Simulation summary

[r2SCAN meta-GGA] In1 Pt9 Ta2 (P4/mmm, tetragonal): In 5p PDOS per atom integrated over occupied states = 2.2, DOS-weighted average of E − E_F over occupied In 5p states = -5.12 eV
[r2SCAN meta-GGA] Fe5 Ni1 (P4/mmm, tetragonal): shortest Fe–Fe distance = 2.48 Å, shortest Ni–Ni distance = 2.48 Å
[r2SCAN+U shifted to the HSE06 gap] Tutton salt Cs2Cr(SO4)2·6H2O: real part of the refractive index at 589 nm with the electric field 33° off the a axis = 1.51, refractive index along the b axis at 589 nm = 1.51, refractive index at 589 nm at 17° to the c axis = 1.52
[r2SCAN+U] F6 Fr3 Mn1 (I4/mmm, tetragonal): electric field gradient (EFG) V_zz at manganese nuclei = -8.74 ×10²¹ V/m², EFG asymmetry (Mn) = 0.00, modulus of the manganese nuclear quadrupole coupling e²Qq/h = 69.7 MHz, highest nuclear quadrupole resonance frequency of manganese = 20.9 MHz
[HSE06 hybrid DFT] C16H8Ag2F6N2O4 (C2/c): computed E_g = 2.40 eV
[r2SCAN+U] La1 O12 Sr3 V4 (I4/m, tetragonal): second-order elastic constant C11 = 340 GPa, second-order elastic constant C12 = 129 GPa, second-order elastic constant C13 = 108 GPa, second-order elastic constant C33 = 317 GPa, second-order elastic constant C44 = 113 GPa, second-order elastic constant C66 = 116 GPa
[r2SCAN+rVV10] As2 Ba1 Zr1 (R-3m, rhombohedral): Ba 5p PDOS per atom integrated over occupied states = 6.0, DOS-weighted average of E − E_F over occupied Ba 5p states = -13.32 eV, Zr 4d PDOS per atom integrated over occupied states = 2.7, As 4s PDOS per atom integrated over occupied states = 1.7, DOS-weighted average of E − E_F over occupied As 4s states = -10.14 eV, As 4p PDOS per atom integrated over occupied states = 4.2
[r2SCAN meta-GGA] Ga1 Mn2 W1 (Fm-3m, cubic): shear modulus = 62.2 GPa, E = 164 GPa, Poisson's ratio = 0.32, mass per unit volume = 10.6 g/cm³, bulk modulus B = 151 GPa, universal anisotropy factor A_U = 5.3
[r2SCAN meta-GGA] Mn3Co4Ga (I4/mmm): magnetic polarization J = 1.55 T, spin polarization ratio at the Fermi level = 72 %
[r2SCAN meta-GGA] Li3 N4 Ni4 Sr3 (Immm, orthorhombic): K_0 = 75 GPa
[r2SCAN+rVV10] K3Os(SO2)(CN)4·H2O (P-1, triclinic): average Bader volume of K = 19.8 Å^3, average Bader volume of Os = 13.8 Å^3, average Bader volume of C = 10.2 Å^3, average Bader volume of O = 18.4 Å^3, average Bader volume of N = 21.1 Å^3, average Bader volume of H = 2.0 Å^3
[r2SCAN meta-GGA] Ba5 Nb2 O11 (C2/c, monoclinic): K_0 = 83 GPa